transition-state theory on r²SCAN+rVV10 predicts that the reaction Mo(cht)(CO)3 → Mo(cht)(CO)2* + CO* (Mo(cht)(CO)3 = tricarbonyl(cycloheptatriene)molybdenum) at a full inhibitor layer of aniline (bound by aniline → C6H6N* + ½ H2; 2.6 per nm²) on bare Mo(110) (1.54 nm² cell, gas at 10 Pa) (remark: not checked against measurements; a higher saddle may lie on the way; from a constrained structure, not a true saddle; with estimated vibrations) has a log10 of the net rate per site in s⁻¹ at 150 °C, for this reaction in the absence of competing ones of -17.3, a log10 of the net rate per site in s⁻¹ at 250 °C, for this reaction in the absence of competing ones of -14.9 and a log10 of the net rate per site in s⁻¹ at 350 °C, for this reaction in the absence of competing ones of -13.4.
transition-state theory on HSE06-D3(BJ)//r²SCAN+rVV10 gives the reaction O-H* + RuO4 → O-RuO3(OH)* on beta-Si$_3$N$_4$ (0001) with 6.0 OH and 6.0 NH groups per nm² (supercell area 1.50 nm², p$_{gas}$ = 10 Pa) (remark: r2SCAN+rVV10 missed its lab check on sticking probabilities; its electronic state is in doubt; the product can fall back, so it assumes a further step that takes 1 s; the slab has a lower form) a log10 of the net rate per site in s⁻¹ at 150 °C, for this reaction in the absence of competing ones of -21.5, a log10 of the net rate per site in s⁻¹ at 250 °C, for this reaction in the absence of competing ones of -19.7, a log10 of the net rate per site in s⁻¹ at 350 °C, for this reaction in the absence of competing ones of -18.5 and a log10 of the net rate per site in s⁻¹ at 450 °C, for this reaction in the absence of competing ones of -17.6.
transition-state theory on r²SCAN+rVV10 gives the reaction [C4H11O3P]* + Ru(chd)(CO)3 → [C4H11O3P]Ru(chd)(CO)2* + CO (Ru(chd)(CO)3 = tricarbonyl(1,3-cyclohexadiene)ruthenium) at a full inhibitor layer of butylphosphonic acid (bound by BuPO3H2 → PC4H10O3* + ½ H2; 5.7 per nm²) on clean (0001) facet of Ru (supercell area 1.57 nm², p$_{gas}$ = 10 Pa) (remark: not checked against measurements; from a constrained structure, not a true saddle; the final products' energy is unknown; the reference layer relaxed to a lower form; with estimated vibrations) a log10 of the net rate per site in s⁻¹ at 150 °C, for this reaction in the absence of competing ones of -92.4, a log10 of the net rate per site in s⁻¹ at 250 °C, for this reaction in the absence of competing ones of -75.5 and a log10 of the net rate per site in s⁻¹ at 350 °C, for this reaction in the absence of competing ones of -64.0.
transition-state theory on optB88-vdW//r²SCAN+rVV10 predicts that the reaction MoO2Br2 → MoO2Br* + Br* at a full inhibitor layer of acetylacetone (enol) (bound by Hacac → C5H7O2* + ½ H2; 3.4 per nm²) on bare (100) face of TiN (supercell area 1.78 nm², p$_{gas}$ = 10 Pa) (remark: not checked against measurements; from a constrained structure, not a true saddle; its electronic state is in doubt; the adsorbed precursor is ionized, so this holds only at about one per cell; the product can fall back, so it assumes a further step that takes 1 s; with estimated vibrations) has a log10 of the net rate per site in s⁻¹ at 250 °C, for this reaction in the absence of competing ones of -9.4, a log10 of the net rate per site in s⁻¹ at 400 °C, for this reaction in the absence of competing ones of -10.4 and a log10 of the net rate per site in s⁻¹ at 550 °C, for this reaction in the absence of competing ones of -11.1.
transition-state theory on r²SCAN+rVV10 gives the reaction O-H* + Ru(EtCp)(dmpd) → O-Ru(dmpd)* + EtCpH (Ru(EtCp)(dmpd) = (2,4-dimethylpentadienyl)(ethylcyclopentadienyl)ruthenium) on Cu$_2$O(100) with 5.6 bridging OH/nm² (model of native copper oxide) (supercell area 1.43 nm², p$_{gas}$ = 10 Pa) (remark: this method missed its lab check on sticking probabilities; a higher saddle may lie on the way; an upper limit; crowded by its periodic images; with estimated vibrations) a log10 of the net rate per site in s⁻¹ at 150 °C, for this reaction in the absence of competing ones of -11.4, a log10 of the net rate per site in s⁻¹ at 250 °C, for this reaction in the absence of competing ones of -9.2, a log10 of the net rate per site in s⁻¹ at 350 °C, for this reaction in the absence of competing ones of -7.7 and a log10 of the net rate per site in s⁻¹ at 450 °C, for this reaction in the absence of competing ones of -6.7.
transition-state theory on optB88-vdW//r²SCAN+rVV10 gives the reaction O-H* + Hf(OiPr)4 → O-Hf(OiPr)3* + iPrOH (Hf(OiPr)4 = tetraisopropoxohafnium) at a full inhibitor layer of bis(dimethylamino)dimethylsilane (bound by SiMe2(NMe2)2 + H* → SiC4H12N* + C2H7N; 2.1 per nm²), less one molecule per cell, on a-SiO$_2$ with a surface OH coverage of 4.1 per nm² (supercell area 1.45 nm², p$_{gas}$ = 10 Pa) (remark: not checked against measurements; an unconfirmed saddle; crowded by its periodic images; one patch of a glass that a learned potential made; the reference layer relaxed to a lower form; the separated products may be too high; the slab has a lower form; with estimated vibrations) a log10 of the net rate per site in s⁻¹ at 150 °C, for this reaction in the absence of competing ones of 4.1, a log10 of the net rate per site in s⁻¹ at 250 °C, for this reaction in the absence of competing ones of 4.1 and a log10 of the net rate per site in s⁻¹ at 350 °C, for this reaction in the absence of competing ones of 4.0.
transition-state theory on rev-vdW-DF2//r²SCAN+rVV10 predicts that the reaction HfCl4 → HfCl3* + Cl* at a full inhibitor layer of (dimethylamino)trimethylsilane (bound by SiMe3(NMe2) → SiC5H14N* + ½ H2; 2.0 per nm²), less one molecule per cell, on clean (0001) facet of Co (supercell area 1.47 nm², p$_{gas}$ = 10 Pa) (remark: not checked against measurements; from a constrained structure, not a true saddle; the product can fall back, so it assumes a further step that takes 1 s; with estimated vibrations) has a log10 of the net rate per site in s⁻¹ at 150 °C, for this reaction in the absence of competing ones of -0.8, a log10 of the net rate per site in s⁻¹ at 250 °C, for this reaction in the absence of competing ones of -0.4 and a log10 of the net rate per site in s⁻¹ at 350 °C, for this reaction in the absence of competing ones of -0.2.
transition-state theory on optB88-vdW//r²SCAN+rVV10 gives the reaction O-H* + MoCp2H2 → O-MoH2(C5H5)* + CpH (MoCp2H2 = bis(cyclopentadienyl)dihydridomolybdenum) at a full inhibitor layer of acetic acid (bound by AcOH + OH* → C2H3O2* + H2O; 5.4 per nm²) on a-Al$_2$O$_3$ with a surface OH coverage of 7.2 per nm² (supercell area 1.11 nm², p$_{gas}$ = 10 Pa) (remark: not checked against measurements; one patch of a glass that a learned potential made; the reference layer relaxed to a lower form; the slab has a lower form; with estimated vibrations) a log10 of the net rate per site in s⁻¹ at 150 °C, for this reaction in the absence of competing ones of -38.9, a log10 of the net rate per site in s⁻¹ at 250 °C, for this reaction in the absence of competing ones of -31.6 and a log10 of the net rate per site in s⁻¹ at 350 °C, for this reaction in the absence of competing ones of -26.7.
transition-state theory on ωB97M-V//r²SCAN+rVV10 gives the reaction C2H5O* + H* → EtOH at a full inhibitor layer of ethanol (bound by EtOH + OH* → C2H5O* + H2O; 3.4 per nm²) on amorphous WO3 with 4.1 OH per nm² (a model of tungsten's native oxide) (1.46 nm² cell) (remark: r2SCAN+rVV10 missed its lab check on layers' densities and losses; may be too low, as electrons probably enter the slab's coarsely sampled conduction band; one patch of a glass that a learned potential made; the loss may only thin the layer) a log10 of the net rate per site in s⁻¹ at 150 °C, for this reaction in the absence of competing ones of -6.6, a log10 of the net rate per site in s⁻¹ at 250 °C, for this reaction in the absence of competing ones of -1.8, a log10 of the net rate per site in s⁻¹ at 350 °C, for this reaction in the absence of competing ones of 1.4 and a log10 of the net rate per site in s⁻¹ at 450 °C, for this reaction in the absence of competing ones of 3.8.
transition-state theory on rev-vdW-DF2//r²SCAN+rVV10 gives the reaction [C6H5S]* + HfCl4 → Cl* + [C6H5S]HfCl3 at a full inhibitor layer of benzenethiol (bound by PhSH + OH* → C6H5S* + H2O; 4.2 per nm²), less one molecule per cell, on amorphous HfO2 with 6.7 OH per nm² (1.19 nm² cell, gas at 10 Pa) (remark: not checked against measurements; from a constrained structure, not a true saddle; in the adsorbed product the ligand only bridges to the surface; one patch of a glass that a learned potential made; the products lie above the transition state; with estimated vibrations) a log10 of the net rate per site in s⁻¹ at 150 °C, for this reaction in the absence of competing ones of 3.6, a log10 of the net rate per site in s⁻¹ at 250 °C, for this reaction in the absence of competing ones of 2.8 and a log10 of the net rate per site in s⁻¹ at 350 °C, for this reaction in the absence of competing ones of 2.2.
transition-state theory on rev-vdW-DF2//r²SCAN+rVV10 predicts that the reaction [C6H6N]* + Ru(EtCp)2 → EtCp* + [C6H6N]Ru(EtCp) (Ru(EtCp)2 = bis(ethylcyclopentadienyl)ruthenium) at a full inhibitor layer of aniline (bound by aniline → C6H6N* + ½ H2; 5.4 per nm²) on bare Cu(111) (1.48 nm² cell, gas at 10 Pa) (remark: not checked against measurements; a surface atom is drawn up, over an unknown barrier; from a constrained structure, not a true saddle; the final products' energy is unknown; with estimated vibrations) has a log10 of the net rate per site in s⁻¹ at 150 °C, for this reaction in the absence of competing ones of -30.6, a log10 of the net rate per site in s⁻¹ at 250 °C, for this reaction in the absence of competing ones of -24.9 and a log10 of the net rate per site in s⁻¹ at 350 °C, for this reaction in the absence of competing ones of -20.9.
transition-state theory on optB88-vdW//r²SCAN+rVV10 gives the reaction HfCl4 → HfCl3* + Cl* at a full inhibitor layer of benzotriazole (bound by benzotriazole → C6H5N3*; 2.0 per nm²), less one molecule per cell, on clean (110) facet of W (supercell area 1.48 nm², p$_{gas}$ = 10 Pa) (remark: not checked against measurements; the product can fall back, so it assumes a further step that takes 1 s; with estimated vibrations) a log10 of the net rate per site in s⁻¹ at 150 °C, for this reaction in the absence of competing ones of -5.4, a log10 of the net rate per site in s⁻¹ at 250 °C, for this reaction in the absence of competing ones of -4.3 and a log10 of the net rate per site in s⁻¹ at 350 °C, for this reaction in the absence of competing ones of -3.5.
transition-state theory on rev-vdW-DF2//r²SCAN+rVV10 predicts that the reaction RuEt(CO)2* + H2 → RuH(CO)2* + C2H6 (with further changes of bonds) on Si(100)-(2×1), with one H on each dimer atom, carrying the product of Si-H* + RuCpEt(CO)2 → Si-RuEt(CO)2* + CpH (1.18 nm² cell, gas at 10 Pa) (remark: not checked against measurements; a lower path may exist; includes a rearrangement of the surface; other bonds change too) has a log10 of the net rate per site in s⁻¹ at 150 °C, for this reaction in the absence of competing ones of 1.9, a log10 of the net rate per site in s⁻¹ at 250 °C, for this reaction in the absence of competing ones of 2.1, a log10 of the net rate per site in s⁻¹ at 350 °C, for this reaction in the absence of competing ones of 2.1 and a log10 of the net rate per site in s⁻¹ at 450 °C, for this reaction in the absence of competing ones of 2.2.